Computed values

Q: What does LAK give for SrGeSe2 in Cm, #8?
A: The hole conductivity effective mass (directional harmonic mean) is 0.379 mₑ.

Task: estimate the PBEsol result for Be2Cd3STe4 in Imm2, #44.
Answer: hole conductivity effective mass (directional harmonic mean) 0.436 mₑ, Hill-averaged shear modulus GH 22.09 GPa, VRH Young's modulus 57.78 GPa, maximum phonon frequency at Γ (simulation cell) 526.0 cm-1, enthalpy of mixing ΔH_mix from the Imm2 end members Be5STe4 and Cd5STe4 17.46 meV per atom and νH 0.308

Task: estimate the r2SCAN result for CaBiO2Cl in Cmcm.
Answer: hole conductivity effective mass (directional harmonic mean) 2.337 mₑ

Task: estimate the r2SCAN result for Ba2TlNbO6 in Fm-3m, #225 (remark: doubtful).
Answer: hole conductivity effective mass (directional harmonic mean) 0.665 mₑ

Task: estimate the PBEsol result for Be3Cd2Zn2Te7 in R3m, #160.
Answer: hole conductivity effective mass (directional harmonic mean) 0.339 mₑ, Hill-averaged shear modulus GH 23.98 GPa, VRH Young's modulus 61.99 GPa, c11 81.38 GPa and c12 31.01 GPa

Task: estimate the PBEsol result for ordered Ba1.5Sr0.5ZnAsSb in Pm, #6 (remark: doubtful: the gap is so narrow that the bands may be inverted).
Answer: hole conductivity effective mass (directional harmonic mean) 0.165 mₑ

Q: What does r²SCAN-L give for KRbLi2Cd2O4 in Cm?
A: The hole conductivity effective mass (directional harmonic mean) is 1.114 mₑ.

Q: What does PBEsol give for K2Li2HfSe4 in C2/m, #12 (remark: doubtful)?
A: The hole conductivity effective mass (directional harmonic mean) is 0.501 mₑ.

Task: estimate the SCAN+rVV10 result for FrFeF6 in R-3, #148 (remark: doubtful).
Answer: hole conductivity effective mass (directional harmonic mean) 4.916 mₑ

Q: What does r²SCAN+SOC give for TlMgGaCl6 in P312, #149?
A: The hole conductivity effective mass (directional harmonic mean) is 0.728 mₑ.

Q: What does TPSS give for KAsTe2 in R3m?
A: The hole conductivity effective mass (directional harmonic mean) is 0.759 mₑ.

Task: estimate the PBEsol+D3(BJ) result for SrH2PbO2Cl2 in Cm.
Answer: hole conductivity effective mass (directional harmonic mean) 1.918 mₑ

Q: What does r2SCAN give for RbLi2InBrCl5 in P1, #1 (remark: doubtful)?
A: The hole conductivity effective mass (directional harmonic mean) is 2.099 mₑ.

Q: What does r²SCAN+rVV10 give for Mg6SnO8 in Fm-3m, #225 (remark: doubtful)?
A: The hole conductivity effective mass (directional harmonic mean) is 1.570 mₑ.

Q: What does LDA+U give for YScV2O8 in I-4 (remark: doubtful)?
A: The hole conductivity effective mass (directional harmonic mean) is 1.769 mₑ.

Task: estimate the PBEsol result for Ga3BP4 in P-4m2, #115.
Answer: hole conductivity effective mass (directional harmonic mean) 0.231 mₑ, Hill-averaged shear modulus GH 63.45 GPa, VRH Young's modulus 156.8 GPa, c11 187.7 GPa and c12 36.20 GPa

Q: What does rMGGAC give for Al2CS in I-42d (remark: doubtful)?
A: The hole conductivity effective mass (directional harmonic mean) is 0.564 mₑ.

Task: estimate the HLE17 result for AgGaSeTe in Cc, #9.
Answer: hole conductivity effective mass (directional harmonic mean) 0.287 mₑ

Task: estimate the LDA result for CdPb5S2Se4 in P1, #1 (remark: doubtful).
Answer: hole conductivity effective mass (directional harmonic mean) 0.227 mₑ

Q: What does r²SCAN+D3(BJ) give for NbOClBr2 in C2, #5?
A: The hole conductivity effective mass (directional harmonic mean) is 1.977 mₑ.

Task: estimate the LDA result for ZnHfN2 in I-42d, #122.
Answer: hole conductivity effective mass (directional harmonic mean) 1.357 mₑ

Q: What does PBEsol give for PtSiS in Pca21, #29?
A: The hole conductivity effective mass (directional harmonic mean) is 0.389 mₑ, the Hill-averaged shear modulus GH is 89.16 GPa, the VRH Young's modulus is 226.7 GPa, the νH is 0.272 and the polycrystalline longitudinal elastic wave velocity vl is 5.673 km s⁻¹.

Task: estimate the r²SCAN+D3(BJ)-ATM result for Rb5KSOTe in P4mm (remark: doubtful).
Answer: hole conductivity effective mass (directional harmonic mean) 2.525 mₑ

Q: What does PBEsol give for B4PAsSb2 in R3m, #160?
A: The hole conductivity effective mass (directional harmonic mean) is 0.243 mₑ, the Hill-averaged shear modulus GH is 104.5 GPa, the VRH Young's modulus is 244.6 GPa, the c11 is 269.7 GPa and the c12 is 53.30 GPa.